- cubic Zn8Se7S (F-43m): r2SCAN+rVV10 shear modulus μ 30 GPa, Young modulus 79 GPa
- tetragonal W2B (I4/mcm): r2SCAN+rVV10 shear modulus μ 175 GPa, Young modulus 451 GPa
- orthorhombic Tb2In3Pb3 (Pmmm): r2SCAN+rVV10 shear modulus μ 24 GPa, Young modulus 64 GPa
- orthorhombic EuMgPd (Pnma): r²SCAN shear modulus μ 23 GPa, Young modulus 59 GPa
- rhombohedral MgPt6Al8 (R-3): r²SCAN shear modulus μ 77 GPa, Young modulus 199 GPa
- rhombohedral InAsO3 (R3m): r²SCAN shear modulus μ 25 GPa, Young modulus 69 GPa
- cubic Zr2Pd (Fd-3m): r2SCAN+rVV10 shear modulus μ 24 GPa, Young modulus 68 GPa
- tetragonal InAlBi2 (P-4m2): r2SCAN+rVV10 shear modulus μ 21 GPa, Young modulus 53 GPa
- hexagonal Zr5Sn4 (P63/mcm): r²SCAN shear modulus μ 68 GPa, Young modulus 170 GPa
- tetragonal WNi3 (I4/mmm): r²SCAN shear modulus μ 108 GPa, Young modulus 286 GPa
- cubic K4GeSe4 (P-43n): r2SCAN+rVV10 shear modulus μ 10 GPa, Young modulus 27 GPa
- Na2Si2O5 (Pna21): r²SCAN shear modulus μ 33 GPa, Young modulus 79 GPa; vs expt.: Na2Si2O5 (amorphous): shear modulus 22.9 GPa, Young's modulus 60.3 GPa
- HfMnSb2 (P-3m1): r²SCAN shear modulus μ 43 GPa, Young modulus 106 GPa
- cubic Sc2OsCd (Fm-3m): r²SCAN shear modulus μ 43 GPa, Young modulus 116 GPa
- hexagonal PuScB4 (P6/mmm): r²SCAN shear modulus μ 177 GPa, Young modulus 392 GPa
- rhombohedral Y6OsO12 (R-3): r²SCAN shear modulus μ 71 GPa, Young modulus 184 GPa
- tetragonal ScCuIn2 (I4/mmm): r2SCAN+rVV10 shear modulus μ 46 GPa, Young modulus 118 GPa
- monoclinic Ho2Ta3Ge4 (P21/c): r²SCAN shear modulus μ 95 GPa, Young modulus 235 GPa
- orthorhombic Dy4AsTe3 (Cmmm): r2SCAN+rVV10 shear modulus μ 39 GPa, Young modulus 100 GPa
- orthorhombic Ca4Cu3Si (Pmm2): r²SCAN shear modulus μ 23 GPa, Young modulus 59 GPa
- β-brass (CuZn): r²SCAN shear modulus μ 40 GPa, Young modulus 110 GPa; vs expt.: shear modulus 36.9 GPa (298 K, Hill average of single-crystal elastic constants, ultrasonic); CuZn (bcc): Young's modulus 98.067 GPa (polycrystal)
- rhombohedral KCrO2 (R-3m): r²SCAN shear modulus μ 80 GPa, Young modulus 199 GPa
- LiPd2Tl (I4/mmm): r²SCAN shear modulus μ 37 GPa, Young modulus 99 GPa
- hexagonal V2SiC (P63/mmc): r²SCAN shear modulus μ 130 GPa, Young modulus 326 GPa
- Ti3Zn3O (Fd-3m): GGA-PBEsol shear modulus μ 94 GPa, Young modulus 233 GPa
- monoclinic LuBiO4 (P2/c): r²SCAN shear modulus μ 33 GPa, Young modulus 92 GPa
- Ba16PbCo15O48 (P-1): r2SCAN+U shear modulus μ 24 GPa, Young modulus 66 GPa
- tetragonal CeSi2 (I41/amd): r²SCAN shear modulus μ 38 GPa, Young modulus 98 GPa
- hexagonal AcIr6Si4 (P-6m2): r²SCAN shear modulus μ 112 GPa, Young modulus 291 GPa
- XA-type Fe2CoSi: GGA-PBEsol shear modulus μ 104 GPa, Young modulus 274 GPa
- tetragonal CaHf4N5 (I4/m): r²SCAN shear modulus μ 176 GPa, Young modulus 426 GPa
- A15 V3Ge (Pm-3n): r2SCAN+rVV10 shear modulus μ 69 GPa, Young modulus 186 GPa